compound, symmetry, theory, density of states within about 0.2 eV of the Fermi level [states/eV per atom]
ZrTiN2, "Pmmn, no. 59", rSCAN, 0.381